First-principles data

When c-C(O)CH2CH2CCHCH2CH2CH/Pt(111) is calculated with r2SCAN+rVV10//rev-vdW-DF2 (remark: the same calculation in rev-vdW-DF2 missed its lab check), the energy of formation from H2O(g), CH4(g) and H2(g) is 7.90 eV. We ran r2SCAN on r2SCAN+rVV10 geometries on a Ga atom (bonded to 3 C, and to O of the surface) of intact adsorbed GaMe3 on bare monoclinic ZrO2(-111) (coverage 0.75 per nm²) and found that its atoms-in-molecules (AIM) charge on Ga in the ground state is 1.34 e, its Bader charge on Ga in the core-hole state, including the charge of the hole is 1.63 e and its Bader electrons gained by the adsorbate upon core-hole creation (overestimates the charge transfer) is 0.19. We ran HSE06 on a F-on-O substitution next to a missing O atom (FO–VO) in alpha-quartz silicon(IV) oxide [P3221, #154] (net spin 0 μB at charge +3 and 1 μB at charge +2, in a metastable form at charge +2) (remark: one charge is never the lowest (negative U); the pair isn't bound at some charges; an unsure charge correction; one vibration describes it poorly; such barriers missed their lab check, and real ones can be far lower) and found that its classical hole capture barrier at charge +2 from the configuration coordinate diagram is 0.40 eV. When an In atom (neighbours O at 2.10, 2.12, 2.13, 2.15, 2.18 and 2.47 Å; nearest metal Ga at 3.04 Å) in a-In–Ga–Zn–O with cation ratio In:Ga:Zn = 1:4:1 (defect-free, quenched sample 8) is calculated with HSE06 ΔSCF on r2SCAN geometries (remark: not checked against measurements; a learned potential made the glass), the In 3d XPS binding energy shift vs. the mean over In atoms in the defect-free film is -0.24 eV. When rutile GeO2 (P42/mnm) with Cl on 3.12% of the O sites (2.2×10²¹ cm⁻³) (periodic array of neutral dopants, at the undoped r2SCAN lattice, no spin-orbit coupling) is calculated with TASK on r2SCAN geometries (remark: the same calculation in HSE06 missed its lab check), the increase in the optical gap ΔE_g,opt (undoped host, rigid bands, equal electron density) is 1.802 eV, the electron effective mass from the plasma frequency (undoped host, rigid bands, same n) is 0.562 mₑ and the unscreened Drude plasma frequency of the pure host with equivalent rigid-band electron doping is 2.34 eV. We ran r2SCAN ΔSCF on a Ca-on-Ga substitution next to a Hf-on-Ga substitution (CaGa–HfGa) in β-gallium sesquioxide (charge 0, on the Ga site with 6 O at 1.94 to 2.07 Å, atom: Ca with 6 O at 2.16 to 2.35 Å, part of the defect) (remark: such values missed their lab check, which had only other elements) and found that its ΔE_B(Ca 2p) relative to Ca_Ga (q = -1) is 0.49 eV, its initial-state term of ΔE_B(Ca 2p) (reference: Ca on the Ga site, defect charge -1) is 0.51 eV and its final-state relaxation contribution to the Ca 2p BE shift (reference: Ca on the Ga sublattice at charge -1) is -0.02 eV. We ran rev-vdW-DF2//r2SCAN+rVV10 on the etch step HBr(g) → Br (on 1 Ti) + H (on 1 O), with the surface's Ti-F formed (HBr splitting its H-Br bond, starting over Ti and O) on fluorinated anatase-phase TiO2(001) with 4.7 nm⁻² of terminal F (1.28 nm² cell) (remark: not checked against measurements) and found that its E_ads of the reactant prior to reaction (more negative = stronger binding) is -0.23 eV and its ΔE_rxn (separated reactants → product) is -0.62 eV. We ran optB88-vdW//rev-vdW-DF2 on the dissociation of adsorbed TaCl into adsorbed Ta and Cl on the Al-terminated Al3Ta(110) surface precovered with 8.6 C per nm² (1.4 nm² cell) (remark: the same calculation in rev-vdW-DF2 missed its lab check on clean surfaces' barriers; the layer has a lower arrangement that the search missed; the saddle has no imaginary mode on a rigid slab; the surface itself rearranges; may include a further rebuilding of the surface) and found that its transition-state destabilisation relative to the clean surface, both energies referenced to the gas (positive = less stable) is -2.77 eV.